Simulation summary

AgLaSb$_2$ (P4/nmm), (103) surface plane; r2SCAN+rVV10; vacuum work function: 4.03 eV
IrLa (P6$_3$/mmc), (21$\bar{3}$0) surface plane; DFT-r2SCAN; vacuum work function: 2.52 eV
BiCdNa (Pnma), (100) surface plane; r2SCAN+rVV10; vacuum work function: 2.89 eV
Zr4TlC3 (P63/mmc), (10-10) surface; DFT-r2SCAN; vacuum work function: 3.53 eV
GdMg2Co (Cmcm), (041) surface; DFT-r2SCAN; vacuum work function: 2.86 eV
Pd$_5$CeAs (R$\bar{3}$), (01$\bar{1}$5) surface plane; DFT-r2SCAN; vacuum work function: 4.02 eV
Al$_{13}$Rh$_4$ (C2/m), (010) surface plane; DFT-r2SCAN; vacuum work function: 4.35 eV
Ru$_3$ThB$_2$ (P6/mmm), (10$\bar{1}$1) surface plane; DFT-r2SCAN; vacuum work function: 3.81 eV
ordered NbGa$_{1.5}$Al$_{1.5}$ (P$\bar{4}$m2), (112) surface plane; DFT-r2SCAN; vacuum work function: 4.25 eV
Sc$_5$Sb$_4$Te (Immm), (105) surface plane; r2SCAN+rVV10; vacuum work function: 3.95 eV
orthorhombic NiNdO$_3$, (100) surface plane; DFT-r2SCAN; vacuum work function: 5.77 eV
In$_4$NiMg (I4/mcm), (100) surface plane, spin-unpolarized; DFT-r2SCAN; vacuum work function: 3.92 eV
NaTl-type LiZn (Fd-3m), (100) surface; DFT-r2SCAN; vacuum work function: 3.27 eV
AlAcSr (P6$_3$/mmc), (11$\bar{2}$3) surface plane; DFT-r2SCAN; vacuum work function: 2.70 eV
V$_2$O$_5$P (I4$_1$/amd), (112) surface plane; DFT-r2SCAN; vacuum work function: 4.30 eV
ReWV$_2$ (Fm$\bar{3}$m), (110) surface plane; DFT-r2SCAN; vacuum work function: 4.79 eV
IrFeZr (Imma), (211) surface plane; DFT-r2SCAN; vacuum work function: 4.06 eV
Zn$_2$MnSr$_2$As$_2$O$_2$ (I4/mmm), (105) surface plane; DFT-r2SCAN; vacuum work function: 2.68 eV
Ti$_2$ZrC$_2$ (R$\bar{3}$m), (01$\bar{1}$8) surface plane; DFT-r2SCAN; vacuum work function: 3.47 eV
Ni$_9$Mg$_2$La (R$\bar{3}$m), (11$\bar{2}$0) surface plane; DFT-r2SCAN; vacuum work function: 3.76 eV
W$_2$Nb$_3$Ta$_8$ (P$\bar{1}$), (021) surface plane; DFT-r2SCAN; vacuum work function: 4.75 eV
CaIr (R-3m), (0001) surface; r2SCAN+rVV10; vacuum work function: 2.62 eV
CrTiC$_2$ (P6$_3$/mmc), (10$\bar{1}$0) surface plane; DFT-r2SCAN; vacuum work function: 4.23 eV
Ni$_2$As (P$\bar{6}$2m), (10$\bar{1}$1) surface plane, spin-unpolarized; DFT-r2SCAN; vacuum work function: 4.81 eV
Co3Sn5Si (C2/m), (010) surface; DFT-r2SCAN; vacuum work function: 4.52 eV
ordered Ta$_{0.6}$Nb$_{0.4}$ (I4/mmm), (110) surface plane; r2SCAN+rVV10; vacuum work function: 4.81 eV
Nd3Ni2Sn7 (Cmmm), (110) surface, no spin; DFT-r2SCAN; vacuum work function: 4.07 eV
B20 CoSi (P2$_1$3), (100) surface plane, spin-unpolarized; DFT-r2SCAN; vacuum work function: 4.56 eV; vs experiment: CoSi (P213): work function 4.87 eV (polycrystal)
AlZn$_2$Hf (P4/mmm), (111) surface plane; DFT-r2SCAN; vacuum work function: 4.20 eV
Sn$_2$Cu$_2$Nd (C2/m), (201) surface plane; r2SCAN+rVV10; vacuum work function: 4.41 eV
Sc$_3$N$_2$ (R$\bar{3}$m), (0001) surface plane; DFT-r2SCAN; vacuum work function: 3.67 eV
Sc$_3$As$_2$Se (P$\bar{3}$m1), (01$\bar{1}$2) surface plane; r2SCAN+rVV10; vacuum work function: 3.46 eV